Compound  Symmetry  Functional  Result
Cs2PbNb6Cl18  R-3  r2SCAN+rVV10  electron density-of-states effective mass 19 m_e; effective density of states in the conduction band at 300 K 2e+21 cm⁻³; spacing of the two lowest CBs 0.00 eV; effective mass of holes 8.9 m_e; DOS effective mass m*_DOS (holes) 5.2 m_e; effective density of states at the valence band edge at 300 K 2.9e+20 cm⁻³
KCa4B3O9  Ama2  DFT (r2SCAN)  mean net atomic charge of K from Bader analysis 0.83 e; mean net atomic charge of Ca from Bader analysis 1.62 e; mean net atomic charge of B from Bader analysis 2.39 e; mean net atomic charge of O from Bader analysis -1.61 e
Ir5La2B2  R-3m  DFT (r2SCAN)  reflectance at 450 nm 51 %; reflectance at 550 nm 53 %; reflectance at 633 nm 53 %; reflectance at 650 nm 52 %
Hf4Te5S  C2/m  r2SCAN+rVV10  interband part of Im ε(ω) at a photon energy of 3 eV 8.6; interband part of Im ε(ω) at a photon energy of 5 eV 9.4
EuTiN2  Pmmn  DFT (r2SCAN)  size of the Ti NMR quadrupolar coupling C_Q 11.8 MHz; highest NQR transition frequency for Ti 2.43 MHz
Sn6AsTe3S2  C2/m  r2SCAN+rVV10  shortest Sn–As bond length 2.89 Å; shortest Sn–S bond length 2.89 Å; shortest Sn–Te bond length 3.08 Å
SnRuCoMg  F-43m  DFT (r2SCAN)  electronic DOS at the Fermi energy 0.29 per eV per atom
CuCo2FeN  P4/mmm  DFT (r2SCAN)  product of resistivity and electron mean free path along the least favourable axis 17.4 ×10⁻¹⁶ Ω m²; spin polarization P of the electric current 16 %